Calculated properties

Within harmonic transition-state theory on r²SCAN+rVV10//rev-vdW-DF2, the reaction SiH2I2* → SiH2I* + I* on Si-terminated PtSi(011) (axes b < a < c) precovered with 4.4 PF3 per nm² (A = 1.58 nm²) (remark: the same calculation in rev-vdW-DF2 missed its lab check on clean surfaces' barriers; the layer has a lower arrangement that the search missed; the surface itself rearranges; the layer rearranges into a higher form than its reference, and a lower one may exist; the search may have missed a lower arrangement of the layer; any barrier to entering the layer is left out) is found to have a log10 of the reaction probability per collision from the gas (300 °C, if the layer doesn't block it) of -5.9.
The reaction O-H* + Sn(NMe2)4 → O-Sn(NMe2)3* + HNMe2 (first ligand exchange) on hydroxylated β-Ga2O3(010) with 5.8 terminal OH nm⁻² plus 5.8 bridging OH nm⁻² (simulation cell of area 1.37 nm²) was studied in RPBE//r²SCAN+rVV10 (remark: r2SCAN+rVV10 missed its lab check on barriers; a lower path may exist), where its activation barrier (from the adsorbed state) equals -0.20 eV, its transition-state energy (relative to the separated reactants) equals 1.00 eV and its reverse barrier (from the adsorbed products) equals 0.33 eV.
The reaction Se-Se + H2 → Se-H + H-Se of one molecule with one Se-Se bond in vitreous As2Se3 (for the bond with the lowest-lying transition state identified) was studied in rev-vdW-DF2 on r²SCAN+rVV10 geometries (remark: barely checked against measurements; a learned potential made the glass; probably about 0.2 eV too low, to judge by coupled cluster on molecules), where its activation barrier (from the molecule's lowest state beside the bond) equals 1.14 eV.
Within HSE06 on r²SCAN geometries, an O atom (bonded to 3 In and 1 Ga at 2.03 to 2.65 Å) in amorphous In-Ga oxide (In:Ga = 2:1) (defect-free, quenched sample 3) (remark: such values missed their lab check; a learned potential made the glass) is found to have a quadrupole coupling C_Q of ¹⁷O of 4.42 MHz.
anatase TiO2 co-doped with 1 Zn and 2 Ta on Ti sites per 16 formula units (lowest-energy configuration found, relaxed to zero stress, space group P-4m2, parent anatase axes with a ≤ b, single domain at 0 K and constant strain) was studied in DFT (LDA) (remark: the same calculation in r2SCAN+rVV10 missed its lab check), where its permittivity between fields of ±1 MV/cm (along b) equals 49.4, its polarization induced by 1 MV/cm (along b) equals 4.29 μC/cm² and its energy density stored at 1 MV/cm (along b) equals 2.13 J/cm³.
An O atom (bonded to 1 In and 2 Ga; 2.65 Å from the defect) (the lower in coupling of 2 such) at interstitial H (charge -1; as H on metal; nearest metals Ga at 1.6 Å, In at 2.0 Å, In at 3.3 Å, Ga at 3.4 Å and Ga at 3.5 Å) in non-crystalline In-Ga oxide of metal composition In:Ga = 1:5 was studied in LAK on r²SCAN geometries (remark: such values missed their lab check; a learned potential made the glass; usually not the lowest form at this charge; the sign means little, as η is near 1), where its quadrupole coupling C_Q of ¹⁷O equals -4.09 MHz.
Ti on Hf's site next to Y on Hf's site in HfSiO4 (I41/amd) (charge 0, spin 1/2, about C1 symmetry, nucleus: Hf with 8 O at 2.08 to 2.69 Å, 4.74 Å from the atom with the most spin) was studied in r²SCAN on HSE06 geometries (remark: the isotropic part lacks core polarization), where its isotropic ¹⁷⁷Hf hyperfine coupling a equals -6.22 MHz and its axial ¹⁷⁷Hf hyperfine coupling b (A∥ = a + 2b) equals 0.71 MHz.
Within r²SCAN+rVV10//rev-vdW-DF2, the atomic-C-covered Al-terminated D023-ZrAl3(110) surface (A = 1.47 nm²) (remark: not checked against measurements; the surface itself rearranges; at best metastable in rev-vdW-DF2; lies above a mixture of thinner and denser layers in rev-vdW-DF2; may be far too high, as forms that rebuild the surface were set aside) is found to have a mean formation energy per adsorbate (8.2 per nm², against CH4(g) and H2(g)) of 2.09 eV.
Within ωB97M-V/C-PCM//B3LYP-D4, the aqueous cleavage of the Si-O bond of Si(NH2)(OH)2-OSiH3 (a cluster model of silicon oxynitride) by water (helped by NH3) (3 further explicit waters, etchant at 1 mol/L, associative path) (remark: this method missed its lab check; probably overstates the barrier, as another protonated group would leave first) is found to have a Gibbs energy barrier at 25 °C (largest rise from the reactants or any minimum reached first, even off the path) of 72.4 kJ/mol and a log10 of the Eyring rate per bond in s⁻¹ (25 °C, 1 mol/L of etchant) of 0.1.
an additional rhodium atom in an a-C:H matrix with 36 atomic percent hydrogen (charge 0 e, most stable site in each amorphous cell, cell-averaged) was studied in DFT-r2SCAN (remark: not checked against measurements; the glass is a bond-switching model; the glass settled further in some cells), where its solution energy (against bulk Rh) equals 1.49 eV and its solution energy (against a free Rh atom) equals -3.92 eV.
Within rev-vdW-DF2, the band of the C-C stretch of CH bonded to two C, Pt and Ru (mixed with the bend of CH bonded to two C, Pt and Ru; C-C stretch of C bonded to three C and Pt; the higher in wavenumber of 2 such; one mode per cell) at the reacting site after the step Pt(MeCp)Me3 → C9H15Pt* + H* (Pt(MeCp)Me3 dissociates at a C-H bond of the ring's methyl) on bare (0001)-oriented Ru (simulation cell of 1.0 nm²) (remark: the product may have lower forms) is found to have a mean length of the stretching bonds of 1.479 Å.
dissociation of adsorbed cyclo[C(O)CCHCHCHCH] into cyclo[C(O)CCCHCHCH]* and H* on Ir(100) was studied in rev-vdW-DF2 (remark: not checked against measurements), where its reaction energy (each species adsorbed separately) equals -0.07 eV.
Within DFT-r2SCAN, an H atom (neighbours Zn at 1.63 Å (which has 3 O), Zn at 1.68 Å (4 O); nearest O at 2.49 and 2.75 Å) at an O vacancy holding two H (charge 0; as two H on metals; the missing O was bonded to 4 Zn; nearest metals Zn at 1.9 Å, Zn at 1.9 Å, Zn at 2.3 Å, Zn at 2.4 Å and Zn at 3.1 Å) in non-crystalline In-Zn oxide of metal composition In:Zn = 1:5 (remark: such values missed their lab check, which had only other elements; a learned potential made the glass) is found to have a quadrupole coupling C_Q of ²H of 0.090 MHz and a field-gradient asymmetry η of 0.09.
gaseous Sn(vinyl)3 (name: trivinyltin) was studied in binary-encounter-Bethe (BEB) theory on Hartree-Fock orbitals with an ωB97M-V threshold (remark: this method missed its lab check), where its peak total electron-impact ionization cross section equals 18.8 Å².
Within r²SCAN on r²SCAN+rVV10 geometries, a Cl atom (bonded to W) of intact adsorbed WOCl4 on adsorbate-free Mo (110) facet (adsorption density 0.89 nm⁻²) (remark: partly dissociated, with a bond stretched by over 18%; at best metastable, as a reacted form is lower) is found to have a Bader charge of Cl (ground state) of -0.58 e.
Within r²SCAN on r²SCAN+rVV10 geometries, a C atom (bonded to H and 2 O) of intact adsorbed HCOOH on fluorinated anatase TiO2(101), with 5.2 terminal F and 5.2 bridging F per nm² (coverage 0.86 per nm²) (remark: less sure, as electrons probably drifted into a level that the hole pulls down) is found to have a Bader charge of C (with the core hole, counting its charge) of 0.55 e and an adsorbate's gain of Bader electrons with the core hole (which overstates the charge transfer) of 0.24.